Calculated properties

AgScSe2 (I41/amd) by PBE → energy relative to the P4/mmm structure -85.36 meV/atom
sodium lanthanum titanate (NaLaTi2O6) (#44) by PBE+U (remark: doubtful: it includes the strain energy of another functional's geometry) → energy relative to the P4/mmm structure 12.03 meV/atom
InCu (#221) by LDA (remark: doubtful: it includes the strain energy of another functional's geometry) → energy relative to the P4/mmm structure 9.43 meV/atom
cupric chloride (CuCl2) (#164) by MACE-MPA-0 (machine-learned potential) (remark: doubtful: it includes the strain energy of another functional's geometry) → energy relative to the P4/mmm structure -83.68 meV/atom
CuNi (#187) by PBE (remark: doubtful: it includes the strain energy of another functional's geometry) → energy relative to the P4/mmm structure -23.93 meV/atom
Ba2SnTiO6 (P4mm) by rigid-ion Morse (force field) (remark: doubtful) → energy relative to the P4/mmm structure -3.96 meV/atom
MgIn3 (P4/mmm), started as Cmmm by MS2 (remark: doubtful: it includes the strain energy of another functional's geometry) → energy relative to the P4/mmm structure 0.01 meV/atom
ordered PbHf0.5Ti0.5O3 (#99) by MACE-MPA-0 (machine-learned potential) → energy relative to the P4/mmm structure -34.04 meV/atom
ordered CdS0.5Se0.5 (#166) by PBEsol → energy relative to the P4/mmm structure -7.54 meV/atom
PbSn (R-3m), started as R3m by PBEsol → energy relative to the P4/mmm structure -6.81 meV/atom
ordered Hf0.5Zr0.5O2 (#88) by PBEsol (remark: doubtful: it includes the strain energy of another functional's geometry) → energy relative to the P4/mmm structure -19.58 meV/atom
ordered BaZr0.5Ti0.5O3 (#225) by RPBE (remark: doubtful: it includes the strain energy of another functional's geometry) → energy relative to the P4/mmm structure -8.01 meV/atom
Sr2ZrTiO6 (Fm-3m) by LDA+U (remark: doubtful: it includes the strain energy of another functional's geometry) → energy relative to the P4/mmm structure -14.61 meV/atom
wurtzite indium(III) arsenide by PBE+D3 → energy relative to the P4/mmm structure -332.8 meV/atom
tetrataenite (FeNi), started as Cmmm by EAM (force field) → energy relative to the P4/mmm structure 0.00 meV/atom
NaBiTe2 (R-3m) by MACE-MPA-0 (machine-learned potential) → energy relative to the P4/mmm structure -123.4 meV/atom
WHf (#166) by PBE (remark: doubtful: it includes the strain energy of another functional's geometry) → energy relative to the P4/mmm structure 84.17 meV/atom
ordered PbZr0.5Ti0.5O3 (#123), started as Pmmm by WC → energy relative to the P4/mmm structure 0.00 meV/atom
ZrCe3O8 (#123), started as P-4m2 by PBEsol → energy relative to the P4/mmm structure 0.00 meV/atom
BFN (Ba2FeNbO6) (#225) by LDA (remark: doubtful: it includes the strain energy of another functional's geometry) → energy relative to the P4/mmm structure -6.57 meV/atom
Pd2BaP2 (#139), started as C2/m by rev-vdW-DF2 → energy relative to the P4/mmm structure -0.06 meV/atom
ordered SrHf0.5Ti0.5O3 (#87) by PBE → energy relative to the P4/mmm structure -20.61 meV/atom
WTi (#166) by PW91 (remark: doubtful: it includes the strain energy of another functional's geometry) → energy relative to the P4/mmm structure 112.6 meV/atom
AgNi (#221) by SevenNet-0 (machine-learned potential) → energy relative to the P4/mmm structure 50.86 meV/atom